formula & system & functional & remark & result \\
\hline
gas-phase dissociative electron attachment e⁻ + Si(allyl)Cl3 → Si(allyl)Cl2⁻ (rearranged) + Cl & - & ωB97M-V//ωB97X-D3(BJ) & not checked against measurements & minimum energy thermochemically required for the reaction at 0 K 2.39 eV \\
gas-phase ion-pair formation e⁻ + GeCl3(SMe) → GeCl3⁻ + SMe⁺ + e⁻ & - & ωB97M-V//ωB97X-D3(BJ) & not checked against measurements & minimum energy thermochemically required for the reaction at 0 K 8.34 eV \\
amorphous Si3N4 with 4.3 NH2 and 4.3 NH per nm² & (cyclopentadienyl)tris(dimethylamido)hafnium adsorbed on a full inhibitor layer of trichloro(propyl)silane (bound by Si(nPr)Cl3 + H* → SiC3H7Cl2* + HCl; 2.6 per nm²), 1.16 nm² cell & r²SCAN+rVV10 & one patch of a glass that a learned potential made; the slab has a lower form & d_min(H_molecule–Cl_inhibitor) 2.73 Å; Hf height of the precursor above the pristine layer's top heavy atom 1.6 Å; Bader net charge of the adsorbate 0.01 e \\
low-density amorphous InGaZnO4 (5.53 g/cm³) & In atom (bonded to 6 O at 2.13 to 2.46 Å), defect-free, quenched sample 1 & LAK on r²SCAN geometries & such values missed their lab check, which had only other elements; a learned potential made the glass & C_Q(¹¹⁵In) -166 MHz \\
H-transfer step from adsorbed CH3N(C)CH2CNCH3 to the Ni(111) surface, CH3N(C)CH2CNCH3* → CH3N(C)CH2CNCH2* + H* & - & rev-vdW-DF2 & this method missed its lab check & ETS − EIS, with the adsorbed reactant as initial state 1.16 eV \\
bare m-HfO2(001) surface & O atom (bonded to Mo, and to Hf of the surface) of intact adsorbed MoO2Cl2, coverage 0.95 per nm² & HSE06 ΔSCF on r²SCAN+rVV10 geometries & not checked against measurements; the surface is metastable, as it has a lower form; partly dissociated, with a bond stretched by over 18%; at best metastable, as a reacted form is lower; a bond of the surface opens & O 1s binding energy minus that of O bonded to Mo in gaseous MoO2Cl2 -2.06 eV \\
polar orthorhombic (Pca21) HfO2 with Mn on 6.25% of the cation sites and compensating vacancies on 3.12% of the O sites & stress-free, one quasi-random Hf30Mn2O62 cell, uniform polarization reversal with oxygen crossing the cation planes, through Pbcm & r²SCAN+rVV10 & this method missed its lab check; real films switch at far lower fields & intrinsic coercive field for forward switching, from the steepest slope of the energy path 17.7 MV/cm; backward intrinsic coercive field (maximum-slope estimate from the switching path) 17.7 MV/cm \\
bare TiN(100) & reaction [C4H12NSi]* + Hf(NMe2)4 → NMe2* + [C4H12NSi]Hf(NMe2)3* (Hf(NMe2)4 = tetrakis(dimethylamido)hafnium) at a full inhibitor layer of bis(dimethylamino)dimethylsilane (bound by SiMe2(NMe2)2 → SiC4H12N* + C2H6N*; 1.1 per nm²), 1.78 nm² cell, gas at 10 Pa & transition-state theory on r²SCAN+rVV10 & not checked against measurements; a higher saddle may lie on the way; an unconfirmed saddle; other bonds change too; the product can fall back, so it assumes a further step that takes 1 s; with estimated vibrations & log10(net TOF / s⁻¹) at 150 °C, without competing reactions -30.6; log10(net TOF / s⁻¹) at 250 °C, without competing reactions -28.7; log10(net TOF / s⁻¹) at 350 °C, without competing reactions -27.4 \\